Compound; Method; Remark; Result
silver diffusion along the (001) Σ5 twist boundary in fcc Cu; DFT (PBEsol); the same calculation in r2SCAN missed its lab check; "activation energy for diffusion along [310] (including any defect formation energy) 1.01 eV; activation energy for diffusion along [-130] (including any defect formation energy) 1.14 eV; change in diffusion activation energy from bulk to boundary (direction of lowest activation energy) -0.91 eV; activation energy in the easiest direction minus the bulk value, plus the segregation energy -1.42 eV"
Mo diffusion along the (11-24)[1-100] symmetric tilt grain boundary in hcp Ru; DFT (r2SCAN); this method missed its lab check; "activation energy for diffusion along [1-100] (including any defect formation energy) 3.03 eV; activation energy for diffusion along [22-4-3] (including any defect formation energy) 2.93 eV; change in diffusion activation energy from bulk to boundary (direction of lowest activation energy) -2.33 eV; activation energy in the easiest direction minus the bulk value, plus the segregation energy -2.48 eV"
Ti in fcc Rh: grain-boundary diffusion, Σ9 (221)[1-10] symmetric tilt; DFT (PBEsol); the same calculation in r2SCAN missed its lab check; "activation energy for diffusion along [1-10] (including any defect formation energy) 2.37 eV; activation energy for diffusion along [11-4] (including any defect formation energy) 2.72 eV; change in diffusion activation energy from bulk to boundary (direction of lowest activation energy) -1.70 eV; activation energy in the easiest direction minus the bulk value, plus the segregation energy -1.88 eV"
B diffusion along the fcc Ir Σ3[1-10](112) STGB; RPBE; the same calculation in r2SCAN missed its lab check; "activation energy for diffusion along [1-10] (including any defect formation energy) 1.02 eV; activation energy for diffusion along [11-1] (including any defect formation energy) 3.35 eV; change in diffusion activation energy from bulk to boundary (direction of lowest activation energy) -1.24 eV; activation energy in the easiest direction minus the bulk value, plus the segregation energy -2.69 eV"
intergranular diffusion of Cl along the Σ13 (510)[001] symmetric tilt grain boundary of bcc Mo; DFT (r2SCAN); "this method missed its lab check; may depend on the cell's width"; "activation energy for diffusion along [1-50] (including any defect formation energy) 3.33 eV; change in diffusion activation energy from bulk to boundary (direction of lowest activation energy) -1.75 eV; activation energy in the easiest direction minus the bulk value, plus the segregation energy -4.32 eV"